First-principles data

Formula, Space group, Case, Theory, Result
MgLiTe2 (magnesium lithium telluride), Amm2, -, hybrid DFT (HSE06), electronic density of states near the Fermi level (within about 0.2 eV) 0.381 states/eV per atom; avg. Fermi velocity v_F 7.212 10⁵ m/s
LaCu2Al, R-3m, -, DFT (r2SCAN), electronic density of states near the Fermi level (within about 0.2 eV) 0.693 states/eV per atom; avg. Fermi velocity v_F 4.007 10⁵ m/s
MgTiCuZn intermetallic, F-43m, +1% isotropic strain within the (110) plane, DFT (r2SCAN), electronic density of states near the Fermi level (within about 0.2 eV) 0.506 states/eV per atom; avg. Fermi velocity v_F 4.363 10⁵ m/s; elastic strain energy 2.066 meV/atom; mean in-plane stress (negative in compression) 2.127 GPa
TaTiSi (tantalum titanium silicide), I4/mmm, -, DFT (r2SCAN), electronic density of states near the Fermi level (within about 0.2 eV) 0.552 states/eV per atom